r2SCAN+U gives Cr4Nb5O18 in P42nm a ρ of 5.38 g/cm^3 and a density of states at the Fermi energy of 0.049 per eV per atom.

r2SCAN+U predicts that the WCrF6(11-26) surface in No. 155 (remark: may be polar) has a surface energy of 0.98 J/m^2.

r²SCAN gives TlGeSe3 in No. 1 an atomic volume of 29.8 Å^3/atom.

r²SCAN gives Hf2CdSrO6 in No. 31 a theoretical band gap Eg of 3.68 eV.